Computed values

compound, system, theory, remark, result
the reaction BH3* → BH2* + H* on Ru(0001) precovered with 11.8 O per nm², 1.02 nm² cell, RPBE//rev-vdW-DF2, -, "forward activation barrier from the adsorbed reactant 0.18 eV; reverse activation energy relative to the separately adsorbed products 0.19 eV; change in transition-state energy from the clean surface, with both energies relative to the gas 1.43 eV"
reaction Cu(hfac)(cod)* → Cu(cyclo[CCH2CH2CHCHCH2CH2CH])(hfac)* + H* on Al-terminated θ-CuAl2(001) precovered with 1.6 hfac per nm², "1.83 nm² cell, cod: 1,5-cyclooctadiene, hfac: hexafluoroacetylacetonate", optB88-vdW//rev-vdW-DF2, "the same calculation in rev-vdW-DF2 missed its lab check on clean surfaces' barriers; the surface itself rearranges; the layer rearranges into a higher form than its reference, and a lower one may exist; an adsorbed state may be short-lived; it may split as it lands; the barrier may be far too high, as the path may not begin at the reactant's lowest pose", forward activation barrier from the adsorbed reactant 1.60 eV
Pt(CH2)(CH3)(CO)2* fragmentation step giving Pt(CH3)(CO)2* + CH2* on an Pt(111) slab, -, optB88-vdW//rev-vdW-DF2, "the same calculation in rev-vdW-DF2 missed its lab check; a bond is so stretched that an adsorbate may be little more than its pieces; a ligand is bound by another atom than usual; the barrier may be far too high, as the path may not begin at the reactant's lowest pose", forward activation barrier from the adsorbed reactant 0.63 eV
AlH2Cl* → AlHCl* + H* on the Al-terminated Ni2Al3(10-11) surface, -, optB88-vdW//rev-vdW-DF2, the same calculation in rev-vdW-DF2 missed its lab check, forward activation barrier from the adsorbed reactant 0.51 eV; TS energy vs. gas-phase reactant -1.85 eV
CH3C(CH)O(ads) → CH3CCH(ads) + O(ads) on CoSi2(110) with mixed Co/Si termination, -, rev-vdW-DF2, this method missed its lab check, forward activation barrier from the adsorbed reactant 0.48 eV
elementary step CH3CH2OH* → CH3CHOH* + H* on Cl-covered Mo(110) with 8.9 preadsorbed Cl atoms per nm², cell cross-section 1.12 nm^2, RPBE//rev-vdW-DF2, "the layer rearranges into a higher form than its reference, and a lower one may exist; only an estimate, as no saddle converged; the reactant is unbound in this method, so this means little; the top lies below the separated reactants or products", forward activation barrier from the adsorbed reactant 2.06 eV
dissociation of adsorbed CH2CHC into CHCHC* and H* on Al-terminated ZrAl3(110) (D0₂₃ structure), -, r2SCAN+rVV10//rev-vdW-DF2, the same calculation in rev-vdW-DF2 missed its lab check, forward activation barrier from the adsorbed reactant 1.38 eV
the reaction CHCHCHCHCHCH* → CHCHCHCHCCH* + H* on W(110), -, RPBE//rev-vdW-DF2, -, forward activation barrier from the adsorbed reactant 0.15 eV
the reaction IrCl3* → IrCl2* + Cl* on Ir(111) precovered with 21.3 B per nm², 1.03 nm² cell, RPBE//rev-vdW-DF2, "the surface itself rearranges; it may split as it lands; the barrier may be too high, as the path starts above the reactants' lowest state; the saddle has no imaginary mode on a rigid slab; the search may have missed a lower arrangement of the layer", forward activation barrier from the adsorbed reactant 0.42 eV
reaction Al(CH3)2Cl* → Al(CH3)2* + Cl* on Al-terminated RuAl(100) precovered with 1.9 dmbd per nm², "1.61 nm² cell, dmbd: 2,3-dimethylbutadiene", rev-vdW-DF2, "this method missed its lab check on clean surfaces' barriers; the barrier may be too high, as the path starts above the reactants' lowest state; the saddle has no imaginary mode on a rigid slab", forward activation barrier from the adsorbed reactant 0.77 eV; TS energy vs. gas-phase reactant -0.82 eV
reaction HfH(cyclo[CCHCHCHCH])(NH)Cl* → HfH(cyclo[CCHCHCHCH])Cl* + NH* on Hf/N-terminated HfN(100), -, rev-vdW-DF2, this method missed its lab check, forward activation barrier from the adsorbed reactant 1.63 eV
the reaction C2* → 2 C* on Al-terminated NiAl(100), -, rev-vdW-DF2, this method missed its lab check; the saddle has no imaginary mode on a rigid slab, forward activation barrier from the adsorbed reactant 2.06 eV
reaction Al(CH3)* → Al* + CH3* on Al-terminated Al3Ti(110) precovered with 5.7 Al(CH3) per nm², cell cross-section 1.4 nm^2, r2SCAN+rVV10//rev-vdW-DF2, "the same calculation in rev-vdW-DF2 missed its lab check on clean surfaces' barriers; the layer has a lower arrangement that the search missed; the barrier may be too high, as the path starts above the reactants' lowest state; the saddle has no imaginary mode on a rigid slab; the search may have missed a lower arrangement of the layer", "forward activation barrier from the adsorbed reactant 0.82 eV; change in transition-state energy from the clean surface, with both energies relative to the gas -0.15 eV"
elementary step Co(CO)3(NO)* → Co(CO)3* + NO* on CoAl(110) (Al/Co termination) precovered with 4.4 CH3 per nm², cell cross-section 0.91 nm^2, optB88-vdW//rev-vdW-DF2, "the same calculation in rev-vdW-DF2 missed its lab check on clean surfaces' barriers; the layer rearranges into a higher form than its reference, and a lower one may exist; the barrier may be too high, as the path starts above the reactants' lowest state; the saddle has no imaginary mode on a rigid slab", forward activation barrier from the adsorbed reactant 0.74 eV
the reaction SiCl4* → SiCl3* + Cl* on Si-terminated IrSi(011) (axes b < a < c) precovered with 7.6 Si per nm², 1.57 nm² cell, rev-vdW-DF2, this method missed its lab check on clean surfaces' barriers; the saddle is mainly another motion than the bond's breaking, forward activation barrier from the adsorbed reactant 0.39 eV; TS energy vs. gas-phase reactant -0.04 eV
reaction ScCp3* → Sc(cyclo[CCHCHCHCH])Cp2* + H* on Al/Sc-terminated Al3Sc(111) precovered with 2.5 (Cp) per nm², cell cross-section 2.03 nm^2, optB88-vdW//rev-vdW-DF2, "the same calculation in rev-vdW-DF2 missed its lab check on clean surfaces' barriers; the surface itself rearranges; an adsorbed state may be short-lived; only an estimate, as no saddle converged", forward activation barrier from the adsorbed reactant 0.87 eV
the reaction CH2C* → CH2* + C* on Si-terminated tetragonal MoSi2(112), -, r2SCAN+rVV10//rev-vdW-DF2, the same calculation in rev-vdW-DF2 missed its lab check; the surface itself rearranges; the saddle has no imaginary mode on a rigid slab, forward activation barrier from the adsorbed reactant 1.37 eV
reaction Si2Cl6* → SiCl2SiCl3* + Cl* on Si-terminated NbSi2(10-12) precovered with 3.9 CH3O per nm², cell cross-section 1.53 nm^2, RPBE//rev-vdW-DF2, "the surface itself rearranges; the layer rearranges into a higher form than its reference, and a lower one may exist; an adsorbed state may be short-lived; the reactant is unbound in this method, so this means little", forward activation barrier from the adsorbed reactant 0.66 eV
the reaction Ni(CH2CHCH2)(Cp)* → Ni(Cp)* + CH2CHCH2* on Si-terminated NiSi2(111) precovered with 5.2 CH3 per nm², 1.15 nm² cell, RPBE//rev-vdW-DF2, "DFT didn't follow the whole path; the reactant is unbound in this method, so this means little", forward activation barrier from the adsorbed reactant 0.33 eV
SiHN(CH3)2(ads) → SiN(CH3)2(ads) + H(ads) on Ti5Si3(0001) with mixed Si/Ti termination, -, r2SCAN+rVV10//rev-vdW-DF2, "the same calculation in rev-vdW-DF2 missed its lab check; run without spin, with rev-vdW-DF2's change with spin added; the program warned about an electronic state; the barrier may be too low, as DFT didn't follow the whole path", forward activation barrier from the adsorbed reactant 0.76 eV
surface reaction SiHCl3* → SiCl3* + H* over CoSi(100) (Co/Si termination) at an acac coverage of 2.6 per nm², "1.56 nm² cell, acac: acetylacetonate", RPBE//rev-vdW-DF2, "a lower path may have been missed; DFT didn't follow the whole path; the reactant is unbound in this method, so this means little", forward activation barrier from the adsorbed reactant 1.40 eV
reaction SiH3CH3* → CH3* + SiH3* on Si-terminated MnP-type RhSi(011) (axes b < a < c) precovered with 4.4 CH2CHCH2 per nm², cell cross-section 1.58 nm^2, r2SCAN+rVV10//rev-vdW-DF2, "the same calculation in rev-vdW-DF2 missed its lab check on clean surfaces' barriers; the barrier may be too high, as the path starts above the reactants' lowest state; the layer rearranges into a higher form than its reference, and a lower one may exist", forward activation barrier from the adsorbed reactant 4.21 eV; TS energy vs. gas-phase reactant 3.90 eV
reaction Ru(CO)4* → Ru(CO)3* + CO* on Ru/Si-terminated CsCl-type RuSi(110) precovered with 3.1 N(CH3)2 per nm², cell cross-section 0.97 nm^2, optB88-vdW//rev-vdW-DF2, the same calculation in rev-vdW-DF2 missed its lab check on clean surfaces' barriers; the surface itself rearranges, forward activation barrier from the adsorbed reactant 0.86 eV; TS energy vs. gas-phase reactant -2.63 eV
elementary step WOCl4* → WCl4* + O* on the Si termination of tetragonal WSi2(112) at 18.5 nm⁻² W precoverage, cell cross-section 1.24 nm^2, RPBE//rev-vdW-DF2, "an adsorbed state may be short-lived; it may split as it lands; the barrier may be far too high, as the path may not begin at the reactant's lowest pose; the saddle has no imaginary mode on a rigid slab; the layer is metastable; further bonds break past the saddle", forward activation barrier from the adsorbed reactant 0.53 eV
the reaction CH3CH(CH2)NCHCH* → CH3C(CH2)NCHCH* + H* on Ni/Si-terminated NiSi(010) (axes b < a < c), -, RPBE//rev-vdW-DF2, -, forward activation barrier from the adsorbed reactant 0.96 eV
reaction cyclo[C(CH3)CH2CH2CHCH]* → MeCpH* + H* on Rh(100), MeCpH: 1-methylcyclopentadiene, r2SCAN+rVV10//rev-vdW-DF2, the same calculation in rev-vdW-DF2 missed its lab check, forward activation barrier from the adsorbed reactant 0.15 eV
"SiCl3* → SiCl2* + Cl* on δ-Ni2Si(100) (b < a < c), Ni-terminated, 13.4 Si nm⁻² precoverage", cell cross-section 1.05 nm^2, rev-vdW-DF2, "this method missed its lab check on clean surfaces' barriers; the surface itself rearranges; the barrier may be too high, as the path starts above the reactants' lowest state; the saddle has no imaginary mode on a rigid slab", forward activation barrier from the adsorbed reactant 0.58 eV
reaction Al(CH3CH(CH2)CH3)2(Cp)* → Al(CH3CH(CH2)CH3)(Cp)* + CH3CH(CH2)CH3* on Al/Cu-terminated η2-CuAl(001) (axes b < c < a), -, optB88-vdW//rev-vdW-DF2, "the same calculation in rev-vdW-DF2 missed its lab check; an adsorbate's ring lies on the surface, and has nearly left its metal", forward activation barrier from the adsorbed reactant 0.19 eV
"splitting of surface-bound SiBr3CH3 into surface-bound SiBr3 and CH3 on the Si-terminated (210) face of HfSi (b shortest, a longest)", -, rev-vdW-DF2, "this method missed its lab check; the path may rise further; only an estimate, as no saddle converged; further bonds break past the saddle", forward activation barrier from the adsorbed reactant 0.11 eV; TS energy vs. gas-phase reactant -0.78 eV
reaction SiH2I2* → SiHI2* + H* on Si-terminated TaSi2(10-12) precovered with 7.9 CH3O per nm², cell cross-section 1.53 nm^2, optB88-vdW//rev-vdW-DF2, "the same calculation in rev-vdW-DF2 missed its lab check on clean surfaces' barriers; the surface itself rearranges; the layer rearranges into a lower form than its reference; an adsorbed state may be short-lived; it may split as it lands; the layer has a lower arrangement that the search missed; counts from the reactant's rearranged layer; the top may be too high, as its layer is in a higher form than the reactant's; the search may have missed a lower arrangement of the layer; may include a further rebuilding of the surface", forward activation barrier from the adsorbed reactant 1.50 eV
splitting of adsorbed cyclo[CH(SiH3)CHCHCHCH] into adsorbed Cp and adsorbed SiH3 on the Si-terminated (110) facet of Mo5Si3, -, rev-vdW-DF2, this method missed its lab check; it probably has a faster way to split, forward activation barrier from the adsorbed reactant 1.12 eV; TS energy vs. gas-phase reactant -0.65 eV